| Compound | Case | Functional | Remark | Result |
|---|---|---|---|---|
| t-phase ZrO₂ (P42/nmc) with 9.38% Cd (cation-site basis) and 4.69% compensating O vacancies (O-site basis) | fully relaxed Zr₂₉Cd₃O₆₁ supercell, one special quasi-random structure | HSE06 on r2SCAN+rVV10 geometries | not checked against measurements; the tetragonal cell is distorted, and is tetragonal only on average | theoretical VBM–CBM gap (counting any defect levels) 4.93 eV |
| the reaction Rh(acac)(cod)* → Rh(cyclo[CH2CH2CHCHCH2CHCHCH])(acac)* + H* on Rh(111) precovered with 2.5 CH3 per nm² | 1.57 nm² cell, acac: acetylacetonate, cod: 1,5-cyclooctadiene | harmonic transition-state theory on r2SCAN+rVV10//rev-vdW-DF2 | the same calculation in rev-vdW-DF2 missed its lab check on clean surfaces' barriers; the search may have missed a lower arrangement of the layer; any barrier to entering the layer is left out; the slab's lower magnetic state isn't used; may be too fast, as any rise to the separated fragments isn't counted | log10 of the reactive sticking coefficient at 300 °C, neglecting site blocking by the layer 0.0 |
| gas-phase dissociative electron attachment e⁻ + Se(NMe2)(OH) → Se(NMe2)⁻ + OH | - | ωB97M-V//ωB97X-D3(BJ) | not checked against measurements | thermochemical threshold Eth(0 K) 1.17 eV |
| amorphous SiO₂ with 4.1×10¹⁴ OH/cm² | reaction O-H* + Ru(PhEt)(Et-chd) → O-Ru(PhEt)(Et-chd·H)* (Ru(PhEt)(Et-chd) = (1-ethyl-1,4-cyclohexadiene)(ethylbenzene)ruthenium) at a full inhibitor layer of trimethoxy(propyl)silane (bound by Si(nPr)(OMe)3 + H* → SiC5H13O2* + CH4O; 2.8 per nm²), less one molecule per cell,, 1.45 nm² periodic slab, gas held at 10 Pa | transition-state theory on rev-vdW-DF2//r2SCAN+rVV10 | not checked against measurements; from a constrained structure, not a true saddle; one patch of a glass that a learned potential made; the slab has a lower form; with estimated vibrations | activation energy for reaction out of the adsorbed state from the Arrhenius equation at 250 °C 2.35 eV; log k (base 10, k in s⁻¹) for the surface reaction from the adsorbed state at 250 °C -9.6; log10 of the rate constant of the reverse reaction in s⁻¹ at 250 °C 2.6; log10 of forward reaction events per site per second at 250 °C, disregarding the reverse reaction -17.1 |